Simulation summary

* InAlPBi (#6): DFT-LDA bulk modulus B$_{0}$ 56 GPa
* ordered HgSe$_{0.5}$Te$_{0.5}$ (#160), -1% uniaxial strain parallel to [0001]: Stillinger-Weber (force field) volume per atom 30.7 Å^3/atom
* ZnSe: GW (G0W0@PBEsol) calculated E$_{g}$ 2.32 eV [experiment: band gap = 2.7 eV (p-type)]
* Ge$_{3}$Sc$_{2}$Se$_{3}$Te$_{3}$ (#12), uniaxially strained by +1.6% along [001], zero transverse strain: DFT (PBE) electron effective mass 0.63 m0
* Ti$_{2}$IrRuSi$_{4}$ (#6): PET-OMat-S (machine-learned potential) bulk modulus B$_{0}$ 171 GPa
* AgPt$_{3}$Au$_{2}$ (#5), +1.6% equibiaxial strain in (001), other strain components zero: EAM (force field) energy difference ΔE with respect to the unstrained lattice 10.95 meV per atom, ⟨σ$_{∥}$⟩ (tension positive) 6.552 GPa
* pyrochlore Cd$_{2}$Sb$_{2}$O$_{7}$, +3% uniaxial strain parallel to [001]: DFT (PBEsol) ρ$_{calc}$ 6.912 g/cm³, mean nearest-neighbor separation 2.057 Å, shortest Cd nearest-neighbour distance 2.246 Å, longest Cd–neighbour distance in the first coordination sphere 2.246 Å, average transverse strain -0.835 %
* Y$_{2}$Cr$_{3}$Ge$_{5}$ (#15): DFT (PBE) formation energy from the elements -0.33 eV/atom
* PtNi$_{3}$SiGe$_{3}$ (#6), biaxially strained by -3.6% in the (001) plane: PET-OMat-S (machine-learned potential) energy difference ΔE with respect to the unstrained lattice 24.08 meV per atom, ⟨σ$_{∥}$⟩ (tension positive) -7.561 GPa
* ordered Zr$_{0.25}$Ti$_{0.75}$Si (#6): DFT (PBE) average of the 7 shortest interatomic distances from the Zr site 2.721 Å
* cubic NaBaCeAsO₆ (F4̄3m, no. 216): HSE06 hybrid DFT calculated lowest direct bandgap 3.687 eV
* 10H-SiC (P3m1), +3.6% biaxial strain in the (0001) plane: GFN1-xTB (tight binding) calculated E$_{g}$ 2.22 eV [experiment: unstrained SiC (6H): band gap = 3.0 eV (indirect, approximate)]
* ScHf$_{2}$TaO$_{8}$ (#82): DFT (PBEsol) electron effective mass 1.70 m0
* NbTi$_{2}$O$_{6}$ (#164): DFT (PBE) net magnetic moment μ 0.11 μB per atom
* LiAgS (#129): LDA+SOC electron effective mass 0.16 m0
* CdInGaSe$_{4}$ (#82), biaxially strained by -4.5% in the (110) plane: DFT (PBE) volume per atom 26.6 Å^3/atom